Compound & Space group & Functional & Result \\
\hline
Mg$_3$Rh$_2$PtIn$_3$ & P$\bar{6}$2m & r²SCAN & principal component of the electric field gradient at the indium site -7.12 ×10²¹ V/m²; η$_Q$(In) 0.57; magnitude of the In quadrupole coupling constant 133 MHz; highest ν$_{NQR}$(In) 21.6 MHz \\
FeIr5Al6 & Cmmm & r²SCAN & average net Bader charge per Fe atom -1.01 e; average net Bader charge per Ir atom -2.50 e; average net Bader charge per Al atom 2.26 e \\